Calculated properties

With PBE+D3(BJ), we obtain for WMo₃S₃Se₅ (P3m1, trigonal) (+1.5% shear strain between [0001] and [1-100]) a strain-induced change in total energy of 0.314 meV atom⁻¹ and a shear stress τ of 0.340 GPa.
With MACE-MPA-0 (machine-learned potential), we obtain for Zn2SSe (Cm) (+1% biaxial strain in the (100) plane, other dimensions held) a strain-induced change in total energy of 2.047 meV atom⁻¹ and a ⟨σ_∥⟩ (tension positive) of 1.457 GPa.
With rigid-ion Morse (force field), we obtain for Mg₆ZnO₇ (R3̄m, rhombohedral) (-1.2% biaxial strain in the (0001) plane) a strain-induced change in total energy of 3.078 meV atom⁻¹ and a ⟨σ_∥⟩ (tension positive) of -4.434 GPa.
Calculations on KLaTi₂O₆ (I4̄2m, tetragonal) (+1% uniaxial strain along [001]) with PET-OMat-S (machine-learned potential) yield a strain-induced change in total energy of 0.809 meV atom⁻¹ and a uniaxial stress σ (positive in tension) of 2.144 GPa.
With MACE-MPA-0 (machine-learned potential), we obtain for Fe₂GaAs (P2₁, monoclinic) (+2% biaxial strain in the (001) plane) a strain-induced change in total energy of 5.659 meV atom⁻¹ and a ⟨σ_∥⟩ (tension positive) of 3.404 GPa.
With PBEsol, we obtain for silicon dioxide (Pccn, orthorhombic) (-0.8% biaxial strain in the (100) plane) a strain-induced change in total energy of 1.124 meV atom⁻¹ and a ⟨σ_∥⟩ (tension positive) of -1.536 GPa.
With PBE, we obtain for Cd₂SnMgO₄ (Pmm2, orthorhombic) (-1.6% biaxial strain in the (001) plane) a strain-induced change in total energy of 2.593 meV atom⁻¹ and a ⟨σ_∥⟩ (tension positive) of -1.583 GPa.
With LDA, we obtain for K₄ZnCSe (R3m, rhombohedral) (-2% biaxial strain in the (0001) plane) a strain-induced change in total energy of 3.422 meV atom⁻¹ and a ⟨σ_∥⟩ (tension positive) of -1.016 GPa.